Calculated properties

Calculations on Tl2PbI3Cl (Cm) with PBEsol (remark: doubtful: the cell and its end members may not have kept one structure) yield an energy of mixing from Tl2PbI4 and Tl2PbCl4 in the C2/m structure of 3.187 meV/atom.
With PBEsol, we obtain for Tl2PbICl3 (Cm) (remark: doubtful: the cell and its end members may not have kept one structure) an energy of mixing from Tl2PbI4 and Tl2PbCl4 in the C2/m structure of 3.569 meV/atom.